compound & space group & theory & rate of change of the top mode's frequency with pressure [cm-1/GPa] & −∂ln ν/∂ln V for the topmost phonon mode & lowest Grüneisen parameter among modes from 50 cm-1 upward & elastic bulk modulus [GPa] \\
\hline
Ti3Zn3C & Fd-3m & r2SCAN meta-GGA & 4.5 & 1.07 & 0.24 & 140 \\
orthorhombic Pd$_{3}$S & Cmcm, No. 63 & r2SCAN meta-GGA & 5.6 & 1.64 & 0.4 & 106 \\